DFT results

We ran DFT (LDA) on trigonal Sc₂Ge₂Te₅ in P3̄m1, #164 (-2% biaxial strain in the (0001) plane) and found that its calculated Eg (direct) is 0.853 eV. When orthorhombic Si₃Ge₂Sn in Imm2, #44 (+2.4% biaxial strain in the (001) plane, other dimensions held) is calculated with DFT-PBEsol (remark: doubtful: the gap is so narrow that the bands may be crossed or inverted), the calculated Eg (direct) is 0.020 eV. We ran HSE06@PBE on SnGeSi2O8 in P1 (+1.6% uniaxial strain along [001], other dimensions held) and found that its calculated Eg (direct) is 4.728 eV. When triclinic Li₄TeO₅ in P1̄, #2 (-4.5% biaxial strain in the (010) plane, other dimensions held) is calculated with DFT-PBE, the calculated Eg (direct) is 3.179 eV. When 1T-HfS2 in P-3m1 is calculated with WC, the calculated Eg (direct) is 1.699 eV. When ScGaO3 in R32 (+1.2% biaxial strain in the (0001) plane) is calculated with vdW-DF-cx, the calculated Eg (direct) is 3.477 eV. We ran DFT-PBEsol on a nanosheet of CdBr₂ (on the lattice of CdCl2) and found that its calculated Eg (direct) is 3.311 eV. We ran rSCAN on thenardite (Na2SO4) in Fddd (-1.5% biaxial strain in the (001) plane) and found that its calculated Eg (direct) is 6.131 eV.